According to rev-vdW-DF2, the reaction Ni(CO)4* → Ni(CO)3* + CO* on Al/Ni-terminated NiAl(110) precovered with 5.3 CH3 per nm² (0.94 nm² cell) (remark: this method missed its lab check on clean surfaces' barriers) has an activation barrier from the adsorbed reactant of 0.17 eV.
According to r2SCAN+rVV10//rev-vdW-DF2, SiCl4(ads) → SiCl3(ads) + Cl(ads) on C54 TiSi2(111) (Si termination, CH3CH(CH3)O precoverage 3.7 nm⁻²) (1.36 nm² cell) (remark: the same calculation in rev-vdW-DF2 missed its lab check on clean surfaces' barriers; the surface itself rearranges; the barrier may be too low, as DFT didn't follow the whole path) has an activation barrier from the adsorbed reactant of 1.18 eV and an energy of the transition state relative to the gas-phase reactant of 0.70 eV.
According to r2SCAN+rVV10//rev-vdW-DF2, the reaction CH3CH(CH3)NCCH2* → CH3C(CH3)NCCH2* + H* on Ni/Si-terminated NiSi(010) (axes b < a < c) (remark: the same calculation in rev-vdW-DF2 missed its lab check) has an activation barrier from the adsorbed reactant of 0.91 eV and an energy of the transition state relative to the gas-phase reactant of -2.41 eV.
At the optB88-vdW//rev-vdW-DF2 level, the reaction Ru(EtCp)2* → Ru(cyclo[C(CHCH3)CHCHCHCH])(EtCp)* + H* on Al-terminated RuAl(100) precovered with 4.3 C2H5 per nm² (1.61 nm² cell) (remark: the same calculation in rev-vdW-DF2 missed its lab check on clean surfaces' barriers) shows an activation barrier from the adsorbed reactant of 1.77 eV, an energy of the transition state relative to the gas-phase reactant of 0.89 eV and an energy of the transition state less that on the clean surface, both relative to the gas of 0.50 eV.
At the optB88-vdW//rev-vdW-DF2 level, the reaction Al(N(CH3)2)2(CH3)* → Al(N(CH3)2)(CH3)* + N(CH3)2* on Al-terminated D023-ZrAl3(110) (remark: the same calculation in rev-vdW-DF2 missed its lab check) shows an activation barrier from the adsorbed reactant of 0.63 eV and an energy of the transition state relative to the gas-phase reactant of -2.21 eV.
According to r2SCAN+rVV10//rev-vdW-DF2, the decomposition of surface-bound N2H4 to surface-bound NH2NH and H on Ru(0001) with 5.9 coadsorbed O atoms per nm² (1.02 nm² cell) (remark: the same calculation in rev-vdW-DF2 missed its lab check on clean surfaces' barriers) has an activation barrier from the adsorbed reactant of 1.14 eV, a reverse activation barrier from the separately adsorbed products of 1.48 eV and an energy of the transition state less that on the clean surface, both relative to the gas of 0.14 eV.
At the r2SCAN+rVV10//rev-vdW-DF2 level, the elementary step CH3NCH* + * → CH3NC* + H* on Mo5Si3(110) with Si termination (remark: the same calculation in rev-vdW-DF2 missed its lab check; the barrier may be too low, as DFT didn't follow the whole path; a much lower path may exist) shows an activation barrier from the adsorbed reactant of 1.34 eV.
According to RPBE//rev-vdW-DF2, the reaction Al(N(CH3)2)2* → Al(N(CH3)2)* + N(CH3)2* on Al/Cu-terminated η2-CuAl(001) (axes b < c < a) (remark: the barrier may be too low, as DFT didn't follow the whole path) has an activation barrier from the adsorbed reactant of 1.12 eV.
At the optB88-vdW//rev-vdW-DF2 level, Si(CH3)3(OC(CH3)(CHC(CH3)(O)))* → Si(CH3)2(OC(CH3)(CHC(CH3)(O)))* + CH3* on the Co(0001) surface (remark: the same calculation in rev-vdW-DF2 missed its lab check; DFT didn't follow the whole path) shows an activation barrier from the adsorbed reactant of 1.31 eV and an energy of the transition state relative to the gas-phase reactant of -0.68 eV.
At the RPBE//rev-vdW-DF2 level, the elementary step AlH(CH3)Cl* + * → Al(CH3)Cl* + H* on Ni2Al3(10-11) with Al termination shows an activation barrier from the adsorbed reactant of 0.43 eV and an energy of the transition state relative to the gas-phase reactant of -1.30 eV.
At the optB88-vdW//rev-vdW-DF2 level, the reaction Al(N(CH3)2)3* → Al(N(CH3)2)2* + N(CH3)2* on Al-terminated θ-CuAl2(001) precovered with 2.2 dmap per nm² (1.83 nm² cell, dmap: 1-dimethylamino-2-propoxide) (remark: the same calculation in rev-vdW-DF2 missed its lab check on clean surfaces' barriers; the layer rearranges into a higher form than its reference, and a lower one may exist; the surface itself rearranges) shows an activation barrier from the adsorbed reactant of 0.91 eV.
At the r2SCAN+rVV10//rev-vdW-DF2 level, H2O2* dissociating to OOH* + H* on Ir(111) at 2.5 Me-amd/nm² (1.61 nm² cell, Me-amd: N,N'-dimethylacetamidinate) (remark: the same calculation in rev-vdW-DF2 missed its lab check on clean surfaces' barriers) shows an activation barrier from the adsorbed reactant of 0.41 eV.
At the rev-vdW-DF2 level, C2(ads) → 2 C(ads) on Ti5Si3(0001) (Si/Ti termination) (remark: this method missed its lab check; the program warned about an electronic state; an adsorbed atom has sunk below the surface) shows an activation barrier from the adsorbed reactant of 0.37 eV.
According to RPBE//rev-vdW-DF2, the reaction Mo((CH3)3CN)2(N(CH3)2)2* → Mo((CH3)3CN)2(CH3NCH2)(N(CH3)2)* + H* on Si-terminated Mo3Si(110) (remark: the reactant is unbound in this method, so this means little) has an activation barrier from the adsorbed reactant of 0.63 eV.
According to r2SCAN+rVV10//rev-vdW-DF2, CHCHC(C)CHCH* decomposition to CHCHCCHCH* + C* on Si-terminated HfSi (210) (axes ordered b < c < a) (remark: the same calculation in rev-vdW-DF2 missed its lab check; the surface itself rearranges) has an activation barrier from the adsorbed reactant of 0.93 eV.
According to rev-vdW-DF2, the reaction MoH2(Cp)* → MoH(Cp)* + H* on Mo(321) (remark: this method missed its lab check) has an activation barrier from the adsorbed reactant of 0.26 eV.
At the r2SCAN+rVV10//rev-vdW-DF2 level, the reaction SiHOC(CH3)(CHC(CH3)(O))* → SiOC(CH3)(CHC(CH3)(O))* + H* on Sc/Si-terminated ScSi(010) (axes c < a < b) (remark: the same calculation in rev-vdW-DF2 missed its lab check; the barrier may be too low, as DFT didn't follow the whole path) shows an activation barrier from the adsorbed reactant of 0.87 eV.
According to rev-vdW-DF2, the reaction PH3* → PH2* + H* on Cu(111) (remark: this method missed its lab check) has an activation barrier from the adsorbed reactant of 0.61 eV and an energy of the transition state relative to the gas-phase reactant of -0.17 eV.
At the optB88-vdW//rev-vdW-DF2 level, PF* → F* + P*, MoSi2(110) (tetragonal polymorph), Mo/Si-terminated (remark: the same calculation in rev-vdW-DF2 missed its lab check; the saddle is mainly another motion than the bond's breaking) shows an activation barrier from the adsorbed reactant of 0.15 eV.
At the optB88-vdW//rev-vdW-DF2 level, C2H2(ad) → CHC(ad) + H(ad) on Al/Rh-terminated RhAl(110) precovered with 15.8 × 10¹⁴ Al atoms/cm² (1.01 nm² cell) (remark: the same calculation in rev-vdW-DF2 missed its lab check on clean surfaces' barriers; the surface itself rearranges) shows an activation barrier from the adsorbed reactant of 1.64 eV, an energy of the transition state relative to the gas-phase reactant of -0.37 eV and an energy of the transition state less that on the clean surface, both relative to the gas of 0.34 eV.
At the rev-vdW-DF2 level, the reaction Co(Me-amd)2* → Co(CH3NC(CH3)NCH2)(Me-amd)* + H* on Co/Si-terminated CoSi(100) precovered with 2.6 Me-amd per nm² (1.56 nm² cell, Me-amd: N,N'-dimethylacetamidinate) (remark: this method missed its lab check on clean surfaces' barriers; the surface itself rearranges; the layer rearranges into a higher form than its reference, and a lower one may exist) shows an activation barrier from the adsorbed reactant of 0.67 eV.
According to rev-vdW-DF2, the reaction RhCp(CO)2* → Rh(cyclo[CCHCHCHCH])(CO)2* + H* on Rh(211) precovered with 7.9 O per nm² (1.78 nm² cell) (remark: this method missed its lab check on clean surfaces' barriers; the layer rearranges into a higher form than its reference, and a lower one may exist; an adsorbate's ring lies on the surface, and has nearly left its metal) has an activation barrier from the adsorbed reactant of 0.80 eV.
According to optB88-vdW//rev-vdW-DF2, the reaction Ta(CH3O)5(NH)* → Ta(CH3O)5* + NH* on N-terminated ε-TaN(10-11) (remark: the same calculation in rev-vdW-DF2 missed its lab check; a much lower path may exist) has an activation barrier from the adsorbed reactant of 1.85 eV.
At the optB88-vdW//rev-vdW-DF2 level, the reaction Co(CH3N(CH2)CH2CH2N(CH3)CH3)* → Co* + CH3N(CH2)CH2CH2N(CH3)CH3* on Al/Co-terminated CoAl(110) precovered with 4.4 AlCl per nm² (0.91 nm² cell) (remark: the same calculation in rev-vdW-DF2 missed its lab check on clean surfaces' barriers; a lower path may have been missed; DFT didn't follow the whole path) shows an activation barrier from the adsorbed reactant of 1.41 eV and a reverse activation barrier from the separately adsorbed products of 1.03 eV.